Simulation summary

At the full matrix elements in PBEsol, on HSE06's bands level, ZnTbPO in P4/nmm shows a mobility of electrons from a full-matrix-element calculation of 73 cm²/Vs.